DFT results

Sr2AlTaO6 (C2/m), +3% uniaxial strain along [010] by PET-OMat-S (machine-learned potential) → energy relative to the unstrained cell 8.473 meV/atom, uniaxial stress, positive in tension 7.402 GPa
Pt2PdNiSi4 (Pm), -1% biaxial strain in the (100) plane by MACE-MPA-0 (machine-learned potential) → energy relative to the unstrained cell 2.239 meV/atom, mean in-plane stress, positive in tension -2.508 GPa
18H-SiC (P3m1), -2% biaxial strain in the (11-20) plane by PBEsol → energy relative to the unstrained cell 14.55 meV/atom, mean in-plane stress, positive in tension -11.43 GPa
Si$_2$GeSn (P$\bar{4}$m2, No. 115), uniaxial strain ε = -1% along [001] by PBEsol → energy relative to the unstrained cell 0.676 meV/atom, uniaxial stress, positive in tension -0.851 GPa
AuIn$_2$Sn$_2$ (Aea2, No. 41), +4.5% (001) biaxial strain by MACE-MPA-0 (machine-learned potential) → energy relative to the unstrained cell 12.72 meV/atom, mean in-plane stress, positive in tension 1.669 GPa
GaS (R$\bar{3}$m, No. 166), uniaxial strain ε = -3% along [1$\bar{1}$00] by LDA → energy relative to the unstrained cell 6.335 meV/atom, uniaxial stress, positive in tension -3.263 GPa
InAlSb$_2$ (P3m1, No. 156), +2.4% biaxial strain in (0001), no Poisson relaxation by SevenNet-0 (machine-learned potential) → energy relative to the unstrained cell 11.16 meV/atom, mean in-plane stress, positive in tension 2.138 GPa
Ba$_2$SrTi$_3$O$_9$ (Pm, No. 6), -2.4% (001) biaxial strain by rigid-ion Morse (force field) (remark: doubtful) → energy relative to the unstrained cell 11.11 meV/atom, mean in-plane stress, positive in tension -6.108 GPa